Computed values

We ran r2SCAN+rVV10+SOC on monoclinic Hg2MgS3 in Cm, no. 8 and found that its formation energy per atom is -0.74 eV atom⁻¹.

We ran HSE06 hybrid DFT on a neutral vacant Au site in monoclinic Cu2AgAu2Pd2 in C2/m, no. 12 (28-atom supercell, elemental reference states) (remark: doubtful: it includes the strain energy of another functional's geometry) and found that its ΔE_f is 1.20 eV.